Computed values

BaCdAlF7 (space group P2/c) by r²SCAN+rVV10 → net magnetization 0.00 μB per atom
LaKSiO4 (space group Pnma) by DFT-r2SCAN → net magnetization 0.00 μB per atom
Zn5Rh4Nb (space group Cmmm) by DFT-r2SCAN → net magnetization 0.00 μB per atom
AlLaTeO6 (space group P-31c) by DFT-r2SCAN → net magnetization 0.00 μB per atom
BaZnS2 (space group C2/c) by r²SCAN+rVV10 → net magnetization 0.00 μB per atom
Mo4S35 (space group P-1) by r²SCAN+D4 → net magnetization 0.00 μB per atom
Mn7Ni2Al7 (space group Pmm2) by DFT-r2SCAN (remark: the magnetic order is undecided) → net magnetization 0.93 μB per atom
C54 TiGe2 by DFT (LDA) → net magnetization 0.00 μB per atom
Bi7Gd17O36 (space group P3m1) by DFT-r2SCAN (remark: the magnetic order is undecided) → net magnetization 0.12 μB per atom
Al2Rh3S (space group I4/mmm) by DFT-r2SCAN → net magnetization 0.00 μB per atom
Sn3CoMn2 (space group Cmmm) by DFT-r2SCAN → net magnetization 1.34 μB per atom
Ir4W3Ta (space group Pmm2) by DFT-r2SCAN → net magnetization 0.00 μB per atom
VCa3As3 (space group Pnma) by r²SCAN+rVV10 → net magnetization 0.29 μB per atom
alpha-Sb2Te3 by rev-vdW-DF2 → net magnetization 0.00 μB per atom
FeTaO4 (space group I41md) by r²SCANh → net magnetization 0.00 μB per atom
AlCoFe6Ti4 (space group P-3m1) by DFT-r2SCAN → net magnetization 0.83 μB per atom